Simulation summary

CaCdAsI (Pmm2), on the lattice of CaZnAsI / DFT (PBEsol) / average nearest-neighbour interatomic distance: 2.683 angstrom / ⟨d_NN⟩ (Cd site, 2-fold coordination): 2.485 angstrom
orthorhombic CoIr3 (Cmmm), +2.25% biaxial strain in the (001) plane, other dimensions held / DFT (PBEsol) / DOS within ~0.4 eV of E_F: 1.258 states/eV per atom / max. atomic spin moment m_s: 1.529 Bohr magnetons / elastic strain energy: 31.51 meV atom⁻¹ / ⟨σ_∥⟩ (tension positive): 15.91 GPa
orthorhombic ordered Ga0.5In0.5P0.5Sb0.5 (Pmm2), -2% biaxial strain in the (001) plane / DFT (PBE) / length of lattice vector a: 4.168 angstrom / unit cell dimension b: 4.230 angstrom / unit-cell edge length c: 6.235 angstrom / volumetric mass density: 5.094 g/cm^3 / average nearest-neighbour interatomic distance: 2.537 angstrom / shortest bond length from Ga to its first coordination sphere: 2.459 angstrom
rhombohedral TaZrC2 (R-3m), +1% uniaxial strain along [0001] / DFT (PBE) / DOS within ~0.2 eV of E_F: 0.281 states/eV per atom / mean Fermi speed: 7.383 10⁵ m/s
hexagonal Mo4CP2 (P-62m), on the lattice of V4CP2 / DFT (PBE) / average nearest-neighbour interatomic distance: 2.143 angstrom / average first-shell bond length around the Mo site: 2.074 angstrom
CoAl (R-3m), spins ferromagnetic / DFT (PBE) / length of lattice vector a: 2.713 angstrom / unit-cell edge length c: 11.63 angstrom / volumetric mass density: 5.773 g/cm^3 / average nearest-neighbour interatomic distance: 2.492 angstrom; vs experimental value: CoAl (Pm-3m): density = 6.04 g/cm³ (given as specific gravity)
Ba2BiTaO6 (P4/mmm) / DFT (PBEsol) / length of lattice vector a: 4.267 angstrom / unit-cell edge length c: 8.579 angstrom / volumetric mass density: 8.086 g/cm^3 / average nearest-neighbour interatomic distance: 2.245 angstrom
CdSe (Fm-3m), started as rocksalt / LDA (VWN) (remark: doubtful) / DOS within ~0.4 eV of E_F: 0.203 states/eV per atom
bcc Fe (Im-3m) / DFT (PBE) / average nearest-neighbour interatomic distance: 2.451 angstrom / length of lattice vector a: 2.831 angstrom / ⟨d_NN⟩ (Fe site, 8-fold coordination): 2.451 angstrom; vs experimental value: a = 2.86 Å (α, bcc, 293 K)
ZrSi2GeO8 (P-1) / MACE-MPA-0 (machine-learned potential) / G_VRH: 134.3 GPa / isotropic Young's modulus in the Voigt–Reuss–Hill (VRH) scheme: 336.4 GPa / VRH Poisson's ratio: 0.252 / aggregate compressional wave velocity V_P: 8.978 km/s / shear sound speed (polycrystalline): 5.169 km/s / Θ_D (elastic): 804.7 K
hexagonal WC / DFT-LDA / product of resistivity and electron mean free path in the ab plane: 23.75 10⁻¹⁶ Ω m² / c-axis resistivity scaling figure of merit (ρ_0λ): 27.88 10⁻¹⁶ Ω m²
1T-TiSe2 (P-3m1), -2.4% biaxial strain in the (0001) plane, other dimensions held / DFT-LDA (remark: without LO-TO splitting) / highest-frequency Γ mode without LO–TO splitting: 333 1/cm
AlZr2C MAX phase (P63/mmc) / DFT (PBE) / atomic volume: 17.4 Å³/atom
Al3Sb2As (P3m1) / DFT (PBE) (remark: without LO-TO splitting) / highest-frequency Γ mode without LO–TO splitting: 344 1/cm
trigonal ordered W0.5Mo0.5SeTe (P3m1), +1.5% biaxial strain in the (0001) plane / PBE+D3(BJ) (remark: doubtful) / mean high-frequency relative permittivity: 15.89 / n_avg (long-wavelength limit, mean over directions): 3.986
rhombohedral Zn4Mg3O7 (R3m), R3m order with 29% unlike pairs / DFT (PBE) / orientationally averaged effective hole mass (harmonic average): 0.835 m0
orthorhombic V2O3 (Pnma) / DFT (PBE) / net spin moment: 0.64 μ_B/atom
cubic FeCo (Fd-3m) / r2SCAN+rVV10 (remark: doubtful: it includes the strain energy of another functional's geometry) / ΔE relative to the R-3m configuration: 11.17 meV atom⁻¹
orthorhombic ordered CsSnCl1.5Br1.5 (Pmm2), -2.4% biaxial strain in the (001) plane / r2SCAN meta-GGA / length of lattice vector a: 5.566 angstrom / unit cell dimension b: 7.948 angstrom / unit-cell edge length c: 8.300 angstrom / volumetric mass density: 3.841 g/cm^3 / average nearest-neighbour interatomic distance: 2.949 angstrom / shortest bond length from Br to its first coordination sphere: 2.789 angstrom
tetragonal Sr2Rb5As3 (I4/mmm) / MACE-MPA-0 (machine-learned potential) / C44: 8.41 GPa / VRH Poisson's ratio: 0.259 / aggregate compressional wave velocity V_P: 2.941 km/s / shear sound speed (polycrystalline): 1.677 km/s / Θ_D (elastic): 163.0 K
orthorhombic NbVO4 (Cmmm) / DFT (PBEsol) / atomic volume: 10.8 Å³/atom
Sc3V3Tl2C2 (P-4m2), -0.5% biaxial strain in the (110) plane / DFT (PBE) / DOS within ~0.2 eV of E_F: 0.556 states/eV per atom / spin polarization ratio near the Fermi energy: -9.67 % / max. atomic spin moment m_s: 1.062 Bohr magnetons / elastic strain energy: 0.710 meV atom⁻¹ / ⟨σ_∥⟩ (tension positive): -1.262 GPa
tetragonal HfSnSr2O6 (P4/mmm) / DFT (PBE) / volumetric mass density: 6.725 g/cm^3 / average nearest-neighbour interatomic distance: 2.226 angstrom / length of lattice vector a: 4.135 angstrom / unit-cell edge length c: 8.211 angstrom / ⟨d_NN⟩ (Sn site, 4-fold coordination): 2.056 angstrom
Ti2HfCN2 (I4/mmm), -3% uniaxial strain along [001] / DFT (PBEsol) / atomic volume: 10.2 Å³/atom